Simulation summary

Ti₅Mn₄Pd intermetallic (P4/mmm)
functional: r²SCAN
shear modulus: 71.7 GPa
Young's modulus: 181 GPa
Poisson ratio: 0.26
density: 6.77 g/cm³
hydrostatic bulk modulus: 125 GPa
universal anisotropy index: 0.29

AgFe₂GaTe₄ (silver iron gallium telluride) (I-42m)
functional: r2SCAN+rVV10
electrons per atom (filled shells, Ag 4d): 9.9
band centre from the valence band top (filled shells, Ag 4d): -4.22 eV
electrons per atom (filled shells, Fe 3d): 6.5
band centre from the valence band top (filled shells, Fe 3d): -3.18 eV
electrons per atom (filled shells, Ga 4s): 1.2
band centre from the valence band top (filled shells, Ga 4s): -7.37 eV

Rb3PuF6 (C2)
functional: r2SCAN shifted to the HSE06 gap
refractive index at long wavelengths: 1.44
electronic permittivity: 2.08
refractive index at 589 nm: 1.45
birefringence at long wavelengths: 0.009
birefringence at 589 nm: 0.010
Abbe number: 69

Lu₃RuO₇ (lutetium ruthenium oxide) (Amm2)
functional: r²SCAN
electron density of states mass: 5.4 m_e
effective density of conduction states at 300 K: 3.1e+20 per cm³
distance to the next conduction band of its spin: 0.00 eV
hole mass: 12 m_e
hole density of states mass: 16 m_e
effective density of valence states at 300 K: 1.6e+21 per cm³

CaPtCu intermetallic (Imma)
functional: r²SCAN
plasma frequency: 4.04 eV
rms Fermi velocity: 6.43 ×10⁵ m/s
resistivity times mean free path: 20.1 ×10⁻¹⁶ Ω m²
lowest plasma frequency: 3.78 eV
highest plasma frequency: 4.25 eV
resistivity times mean free path along best axis: 18.9 ×10⁻¹⁶ Ω m²

C₁₃H₉CuN₃O₃S₂ (P-1)
functional: r2SCAN+rVV10
magnetisation: 0.035 T

C₁₂H₁₀Br₂N₂Zn (P-1)
functional: r2SCAN+rVV10
shear modulus: 4.6 GPa
Young's modulus: 12.3 GPa
Poisson ratio: 0.33
density: 2.14 g/cm³
hydrostatic bulk modulus: 11.5 GPa
universal anisotropy index: 2.9

MnPd₃Au₂ intermetallic (Cmmm)
functional: r²SCAN
states at Fermi level with spin-orbit coupling: 0.33 per eV per atom